Computed values

* La6SnP2Se3 in P-1, neutral missing phosphorus atom, 36-atom cell: GGA-PBEsol density of states within about 0.4 eV of the Fermi level 0.484 states/eV per atom
* AuCu I, silver substitutional on gold, 6.25% Ag: GGA-PBEsol density of states within about 0.4 eV of the Fermi level 0.277 states/eV per atom
* VW3CN3 in P3m1, neutral missing carbon atom, 32-atom cell: r²SCAN+SOC density of states within about 0.4 eV of the Fermi level 0.430 states/eV per atom
* hexagonal Sb2Te in P-3m1, phosphorus substitutional on antimony (site 2 of 3), 1 in 24: r²SCAN+rVV10 density of states within about 0.4 eV of the Fermi level 0.156 states/eV per atom
* YPd2Si in P63/mmc: HSE density of states within about 0.4 eV of the Fermi level 0.375 states/eV per atom
* GeSi3C3Sn in P1, P substituting for C (site 6 of 6), 1 in 12: GGA-PBEsol density of states within about 0.4 eV of the Fermi level 0.189 states/eV per atom
* Ba3Hf2BiO9 in P-3, europium substitutional on barium (site 2 of 2), 1 in 9: r²SCAN (remark: doubtful: the average over energy may be far from the value at the Fermi level itself, and can even change the other way) density of states within about 0.4 eV of the Fermi level 0.190 states/eV per atom
* Ni2AuSn in I4/mmm: HSE (remark: doubtful) density of states within about 0.4 eV of the Fermi level 0.333 states/eV per atom
* Ta4NbCN4 in P3m1, neutral tantalum on the niobium site, 40-atom cell: AM05 density of states within about 0.4 eV of the Fermi level 0.318 states/eV per atom
* YRh4Ga6 in P-6m2: r²SCAN density of states within about 0.4 eV of the Fermi level 0.376 states/eV per atom
* WTi3C4 in I4/mmm, Re substituting for W, 1 in 4: TM density of states within about 0.4 eV of the Fermi level 0.284 states/eV per atom
* Cr5MoGe2 in P-4m2: TPSS density of states within about 0.4 eV of the Fermi level 0.751 states/eV per atom
* Y5Ir2Pb in Fmmm: HSE density of states within about 0.4 eV of the Fermi level 0.752 states/eV per atom
* MgTi3C in Pm-3m, indium substitutional on magnesium, 1 in 8: HSE12 density of states within about 0.4 eV of the Fermi level 0.378 states/eV per atom
* Ti4SnSiN2 in P-6m2, Cl substituting for N, 1 in 8: GGA-PBEsol density of states within about 0.4 eV of the Fermi level 0.623 states/eV per atom
* LaIrSn in P31m, In substituting for Sn, 1 in 9: r²SCAN+SOC density of states within about 0.4 eV of the Fermi level 0.570 states/eV per atom